Computed values

With DFT (LDA), we obtain for trigonal Bi$_2$Li$_3$Na$_2$Cs (space group No. 156) (remark: doubtful: it includes the strain energy of another functional's geometry) an energy of mixing ΔE$_{mix}$ (reference states: CsNa$_5$Bi$_2$ and CsLi$_5$Bi$_2$, both in space group P3m1) of 33.13 meV atom⁻¹.